formula	space group	functional	result
GeIr2O5	Cc	DFT (r2SCAN)	largest atomic magnetic moment 0.05 Bohr magnetons; saturation magnetization 0.01 T; magnitude of the spin polarization at the Fermi level 1 %
ScBi2LaO6	P21	r2SCAN+rVV10	theoretical smallest direct band-gap energy Eg,dir 3.00 eV